Formula, Space group, System, Functional, Pb–P nearest-neighbour bond length for charge +1 [Å], Magnitude of the Pb displacement from its lattice site for defect charge +1 [Å], Pb–P nearest-neighbour bond length for charge 0 [Å], Magnitude of the Pb displacement from its lattice site for defect charge 0 [Å], Pb–P nearest-neighbour bond length for charge -1 [Å], Magnitude of the Pb displacement from its lattice site for defect charge -1 [Å]
AlInP2, P-4m2, substitutional Pb on the Al site, HSE06, 2.57, 0.01, 2.67, 0.02, 2.75, 0.23